{"formula": "Y3RhPd2InSn2", "sg": "Cm", "case": "neutral Pd-on-Y antisite (site 1 of 2), 27-atom cell", "xc": "HISS", "mean density of states in a window of roughly ±0.4 eV centred on EF [states/eV per atom]": 0.413}
{"formula": "YRh3B2", "sg": "P6/mmm", "case": "C(B) defect, 1/12 substitution", "xc": "DFT (r2SCAN)", "mean density of states in a window of roughly ±0.4 eV centred on EF [states/eV per atom]": 0.349}
{"formula": "B2 TiRu", "sg": "Pm-3m", "case": "Mn(Ru) defect, 1/16 substitution", "xc": "hybrid DFT (HSE06)", "remark": "doubtful: the average over energy may be far from the value at the Fermi level itself, and can even change the other way", "mean density of states in a window of roughly ±0.4 eV centred on EF [states/eV per atom]": 0.152}
{"formula": "Rh2ZnB", "sg": "P21/m", "case": "neutral Rh-on-Zn antisite, 32-atom cell", "xc": "SOGGA11", "mean density of states in a window of roughly ±0.4 eV centred on EF [states/eV per atom]": 0.472}
{"formula": "HfTa2AlC2", "sg": "P63/mmc", "xc": "HSE12s", "mean density of states in a window of roughly ±0.4 eV centred on EF [states/eV per atom]": 0.242}
{"formula": "MgTiCu4In2", "sg": "P4/mmm", "xc": "DFT (LDA)", "mean density of states in a window of roughly ±0.4 eV centred on EF [states/eV per atom]": 0.354}
{"formula": "Sr2Pt4Zn3Al", "sg": "P-4m2", "case": "neutral Zn vacancy (4-fold site), 40-atom cell", "xc": "mBEEF", "mean density of states in a window of roughly ±0.4 eV centred on EF [states/eV per atom]": 0.321}
{"formula": "Hf2TaNb3C6", "sg": "P-3m1", "xc": "hybrid DFT (HSE06)", "mean density of states in a window of roughly ±0.4 eV centred on EF [states/eV per atom]": 0.254}
{"formula": "YPd4Zn8", "sg": "C2/m", "xc": "hybrid DFT (HSE06)", "mean density of states in a window of roughly ±0.4 eV centred on EF [states/eV per atom]": 0.365}
{"formula": "Mo3VSe6Te2", "sg": "Cm", "case": "Al(Mo) defect (next to 6 Se), 1/6 substitution", "xc": "r²SCAN+D3(BJ)", "mean density of states in a window of roughly ±0.4 eV centred on EF [states/eV per atom]": 0.400, "near-EF spin polarization [%]": 13.47, "net spin magnetic moment per cell [μ_B]": 3.924, "highest spin moment of any atom [μ_B]": 1.351}
{"formula": "Zr3S2Te4", "sg": "P3m1", "case": "Nb substituting for Zr (site 2 of 3), 1 in 12", "xc": "HSE06+D3(BJ)", "remark": "doubtful", "mean density of states in a window of roughly ±0.4 eV centred on EF [states/eV per atom]": 0.228}
{"formula": "MgMnPd6", "sg": "I4mm", "case": "neutral Mn-on-Mg antisite, 32-atom cell", "xc": "DFT (r2SCAN)", "mean density of states in a window of roughly ±0.4 eV centred on EF [states/eV per atom]": 0.706, "near-EF spin polarization [%]": -10.75, "net spin magnetic moment per cell [μ_B]": 26.14, "highest spin moment of any atom [μ_B]": 4.312}
{"formula": "C15 TaV2", "sg": "Fd-3m", "case": "Mg substituting for Ta, 1 in 8", "xc": "DFT (PBEsol)", "mean density of states in a window of roughly ±0.4 eV centred on EF [states/eV per atom]": 1.190}
{"formula": "TiCu3S4", "sg": "I-42m", "case": "V(S)^0 defect, calculated in a cell of 32 atoms", "xc": "DFT (r2SCAN)", "mean density of states in a window of roughly ±0.4 eV centred on EF [states/eV per atom]": 0.599}
{"formula": "ZrCuGa", "sg": "F-43m", "case": "Sc(Zr) defect, 1/8 substitution", "xc": "DFT (PBEsol)", "mean density of states in a window of roughly ±0.4 eV centred on EF [states/eV per atom]": 0.529}
{"formula": "TiMo5Pt2", "sg": "P-4m2", "case": "V(Ti)^0 defect, calculated in a cell of 32 atoms", "xc": "DFT (PBEsol)", "mean density of states in a window of roughly ±0.4 eV centred on EF [states/eV per atom]": 0.991}